crystal; symmetry; system; theory; density of states within about 0.4 eV of the Fermi level [states/eV per atom]
C14 Be2W; P63/mmc; neutral Be vacancy (site 2 of 2), 36-atom cell; HSE12s+SOC; 0.194
CuYMg; P-62m, hexagonal; -; r²SCAN; 0.796
La4Si2Sb; I-42d, tetragonal; Ge incorporated on the Si sublattice (Ge_{Si}), 1 in 8; r2SCAN+SOC; 0.697
VTaHfSi6; P2, monoclinic; As incorporated on the Si sublattice (As_{Si}) (next to 1 Hf, 5 Si, 1 Ta and 3 V), 1 in 24; OFR2; 0.300